Computed values

Calculations on Mg<sub>7</sub>Pt<sub>2</sub>Au<sub>2</sub> (No. 44) with r2SCAN yield a magnetic moment per atom of 0.00 μB/atom.
With r2SCAN, we obtain for Zr<sub>2</sub>TcIr (No. 225) a magnetic moment per atom of 0.00 μB/atom.
Calculations on TaMn<sub>2</sub>B<sub>4</sub> (No. 71) with r2SCAN yield a magnetic moment per atom of 0.66 μB/atom.
Calculations on thortveitite-type indium digermanate with HSE06 yield a magnetic moment per atom of 0.00 μB/atom.
Calculations on trigonal dititanium carbide (No. 166) with r2SCAN yield a magnetic moment per atom of 0.00 μB/atom.
With r2SCAN, we obtain for B6O (Cmcm) a magnetic moment per atom of 0.00 μB/atom.
Calculations on CaAl<sub>2</sub>Se<sub>2</sub>S<sub>2</sub> (No. 40) with r2SCAN yield a magnetic moment per atom of 0.00 μB/atom.
With r2SCAN, we obtain for CaAg<sub>2</sub>Cd<sub>9</sub> (No. 141) a magnetic moment per atom of 0.00 μB/atom.
With r2SCAN, we obtain for NaRhPb<sub>2</sub> (No. 63) a magnetic moment per atom of 0.00 μB/atom.
With r2SCAN+rVV10, we obtain for LiMgAuSn (No. 216) a magnetic moment per atom of 0.00 μB/atom.
With HSE06, we obtain for Zn<sub>3</sub>P<sub>2</sub>S<sub>8</sub> (No. 118) a magnetic moment per atom of 0.00 μB/atom.
With r2SCAN+rVV10, we obtain for Tl<sub>2</sub>ThTe<sub>3</sub> (No. 12) a magnetic moment per atom of 0.00 μB/atom.
With r2SCAN+rVV10, we obtain for ScI<sub>2</sub>Cl (No. 12) a magnetic moment per atom of 0.00 μB/atom.
With r2SCAN+U, we obtain for PbTiO<sub>4</sub> (No. 109) a magnetic moment per atom of 0.00 μB/atom.
Calculations on SrAg<sub>4</sub>Sb<sub>2</sub> (No. 166) with r2SCAN yield a magnetic moment per atom of 0.00 μB/atom.
Calculations on Fe<sub>8</sub>Co<sub>2</sub>Ge (No. 12) with r2SCAN yield a magnetic moment per atom of 2.27 μB/atom.
With r2SCAN, we obtain for orthorhombic strontium hafnium oxide (No. 62) a magnetic moment per atom of 0.00 μB/atom.
With r2SCAN+rVV10, we obtain for KBaBO3 (C2/m) a magnetic moment per atom of 0.00 μB/atom.
With r2SCAN, we obtain for LaPd<sub>2</sub>GeSb (No. 129) a magnetic moment per atom of 0.00 μB/atom.
With r2SCAN, we obtain for CaMgAsF (No. 129) a magnetic moment per atom of 0.00 μB/atom.
Calculations on HfVO4 (P2/c) with r2SCAN (remark: the magnetic order is undecided) yield a magnetic moment per atom of 0.00 μB/atom.
With r2SCAN, we obtain for L21 Co<sub>2</sub>FeIn a magnetic moment per atom of 1.38 μB/atom.
Calculations on SrFeTi(PO4)3 (R3c) with r2SCAN+U yield a magnetic moment per atom of 0.00 μB/atom.
Calculations on Ni2PdP (Cmcm) with r2SCAN yield a magnetic moment per atom of 0.00 μB/atom.
Calculations on Ir<sub>3</sub>Sn<sub>7</sub> (No. 229) with r2SCAN yield a magnetic moment per atom of 0.00 μB/atom.
Calculations on Hf<sub>2</sub>Al<sub>4</sub>C<sub>5</sub> (No. 166) with r2SCAN yield a magnetic moment per atom of 0.00 μB/atom.
With r2SCAN, we obtain for HfZr2N4 (Cmcm) a magnetic moment per atom of 0.00 μB/atom.
Calculations on SrBr2 (Pnma) with r2SCAN yield a magnetic moment per atom of 0.00 μB/atom.
With PBEsol, we obtain for Ti<sub>3</sub>Tc<sub>2</sub>Sn (No. 164) a magnetic moment per atom of 0.00 μB/atom.
Calculations on MoAlGe (No. 43) with r2SCAN yield a magnetic moment per atom of 0.00 μB/atom.
Calculations on Rb<sub>6</sub>O<sub>2</sub>Te (No. 123) with r2SCAN yield a magnetic moment per atom of 0.00 μB/atom.
Calculations on Pt<sub>2</sub>V<sub>8</sub>O<sub>15</sub> (No. 15) with r2SCAN+U yield a magnetic moment per atom of 0.56 μB/atom.